{"compound": "aluminium nitride", "system": "scandium at the aluminum position neighboring lithium at the aluminum position, charge 0, spin 1, about Cs symmetry, nucleus: N with 2 Al at 1.83 Å, 1 Li at 1.96 Å and 1 Sc at 2.02 Å, 3.17 Å from the atom with the most spin", "method": "HSE06 hybrid DFT", "principal component of A(¹⁴N) with the smallest absolute value [MHz]": 1.61, "¹⁴N HFC principal value A_ii (second largest in magnitude) [MHz]": 2.81, "largest-magnitude principal component of the nitrogen-14 hyperfine interaction [MHz]": 13.8, "core-polarization contribution to the ¹⁴N isotropic hyperfine coupling constant [MHz]": -4.39}
{"compound": "beta-trisilicon tetranitride", "space_group": "P6_3/m, #176", "system": "iridium at the silicon position, charge -1, spin 1, about Cs symmetry, nucleus: N with 3 Si at 1.71 to 1.75 Å, 4.51 Å from the atom with the most spin, mean of 2 alike", "method": "HSE06 hybrid DFT", "remark": "the ground state is unsure", "principal component of A(¹⁴N) with the smallest absolute value [MHz]": 1.74, "¹⁴N HFC principal value A_ii (second largest in magnitude) [MHz]": 1.76, "largest-magnitude principal component of the nitrogen-14 hyperfine interaction [MHz]": 2.75, "core-polarization contribution to the ¹⁴N isotropic hyperfine coupling constant [MHz]": -0.24}
{"compound": "gallium(III) nitride", "system": "lithium at the gallium position neighboring iron at the gallium position, charge 0, spin 5/2, about C1 symmetry, nucleus: N with 3 Ga at 1.94 to 1.96 Å and 1 Li at 2.30 Å, 3.84 Å from the atom with the most spin", "method": "HSE06 hybrid DFT", "remark": "the ground state is unsure; may be spin-contaminated", "principal component of A(¹⁴N) with the smallest absolute value [MHz]": -1.78, "¹⁴N HFC principal value A_ii (second largest in magnitude) [MHz]": -1.90, "largest-magnitude principal component of the nitrogen-14 hyperfine interaction [MHz]": 19.9, "core-polarization contribution to the ¹⁴N isotropic hyperfine coupling constant [MHz]": -7.31}
{"compound": "c-boron nitride", "system": "hydrogen at an interstitial site neighboring beryllium at the boron position, charge -1, spin 1/2, about C3v symmetry, nucleus: N with 4 B at 1.55 to 1.59 Å, 1.89 Å from the atom with the most spin, mean of 3 alike", "method": "HSE06 hybrid DFT", "remark": "this charge is never the stable one", "principal component of A(¹⁴N) with the smallest absolute value [MHz]": 17.5, "¹⁴N HFC principal value A_ii (second largest in magnitude) [MHz]": 17.6, "largest-magnitude principal component of the nitrogen-14 hyperfine interaction [MHz]": 24.2, "core-polarization contribution to the ¹⁴N isotropic hyperfine coupling constant [MHz]": -1.54}